Formula  Space group  Functional  Remark  Result
orthorhombic NpRu$_{2}$RhB$_{2}$  Cmmm  DFT (r2SCAN)  -  calculated E$_{g}$^SOC 0.00 eV
tetragonal MgNbZn$_{2}$  P4/mmm  DFT (r2SCAN)  metallic, and in good metals electrons carry most of the heat  electronic heat conductivity λ$_{e}$ at room temperature by the Wiedemann–Franz–Lorenz law 48 W/m·K; ratio of bulk modulus to shear modulus 1.65; compressional wave velocity 5.29 km s⁻¹; transverse sound velocity 3.06 km s⁻¹; mean sound velocity v$_{m}$ 3.40 km s⁻¹; θ$_{Debye}$ 400 K; lower limit of lattice thermal conductivity 0.99 W/m·K
rhombohedral Rb$_{2}$K$_{2}$CdSb$_{2}$  R$\bar{3}$m  r²SCAN+rVV10 shifted to the HSE06 gap  -  calculated absorption onset energy minus bandgap 0.58 eV; direct-transition absorption onset at α = 10 × 10⁴ cm⁻¹ 2.36 eV; ideal solar cell efficiency for a 0.5 μm thick absorber with direct absorption only 17.4 %
cubic In$_{3}$AlAs$_{4}$  P$\bar{4}$3m  r²SCAN+rVV10 shifted to the HSE06 gap  -  n(0) 3.22; ε$_{∞}$ 10.4; optical constant n at 589 nm 3.67; direct-transition absorption onset at α = 1 × 10⁴ cm⁻¹ 1.09 eV; calculated absorption onset energy minus bandgap 0.05 eV; direct-transition absorption onset at α = 10 × 10⁴ cm⁻¹ 2.45 eV
SrPd2GeSb  P4/nmm  DFT (r2SCAN)  -  ΔE$_{f}$ -0.78 eV atom⁻¹
Cu10Zn2Sb4S13  I-42m  DFT (r2SCAN)  -  average Cu Bader charge 0.51 e; average Zn Bader charge 0.86 e; average Sb Bader charge 1.09 e; average S Bader charge -0.86 e
sabinaite (Na$_{4}$Zr$_{2}$TiO$_{4}$(CO$_{3}$)$_{4}$)  -  hybrid DFT (HSE06)  -  calculated direct band gap 5.13 eV; calculated E$_{g}$^SOC 5.02 eV
monoclinic Mg$_{2}$Pt$_{2}$Zn$_{3}$  C2/m  DFT (r2SCAN)  -  D(E$_{F}$) 0.22 per eV per atom
LaCu5Ga7  Imm2  DFT (r2SCAN)  metallic, and in good metals electrons carry most of the heat  ratio of bulk modulus to shear modulus 1.86; compressional wave velocity 4.74 km s⁻¹; transverse sound velocity 2.65 km s⁻¹; mean sound velocity v$_{m}$ 2.95 km s⁻¹; θ$_{Debye}$ 354 K; lower limit of lattice thermal conductivity 0.91 W/m·K
La3Rh7P2  Cmmm  DFT (r2SCAN)  -  N_5d(E$_{F}$) of La in states/(eV·La atom) 0.29; N_4f(E$_{F}$) of La in states/(eV·La atom) 0.047; N_4d(E$_{F}$) of Rh in states/(eV·Rh atom) 0.41; N_3p(E$_{F}$) of P in states/(eV·P atom) 0.23
cubic In$_{2}$Ir$_{2}$O$_{7}$  Fd$\bar{3}$m  hybrid DFT (HSE06)  -  calculated direct band gap 0.98 eV
HgGe2Br4  Cm  r²SCAN+rVV10  -  energy above the hull (EAH) 107 meV per atom; crystal binding energy relative to isolated atoms 2.51 eV atom⁻¹; density 4.96 g/cm³; formation energy per atom including spin-orbit coupling -0.388 eV atom⁻¹